| crystal | case | functional | remark | reaction energy (from the separated reactants to the adsorbed products) [eV] |
|---|---|---|---|---|
| bare copper(111) | reaction Si(NCO)4 → Si(NCO)3* + NCO*, 0.88 nm² cell | r²SCAN+rVV10 | not checked against measurements | -1.02 |